Task: estimate the r2SCAN result for the (010) surface of Ba2PtSi in Amm2 (7.5 Å film).
Answer: density of states N(E) averaged over approximately EF ± 0.2 eV 0.900 states/eV per atom

Q: What does PBEsol give for Zr2V3Ir in R-3m, No. 166 (remark: doubtful: the average over energy may be far from the value at the Fermi level itself, and can even change the other way)?
A: The density of states N(E) averaged over approximately EF ± 0.4 eV is 0.887 states/eV per atom.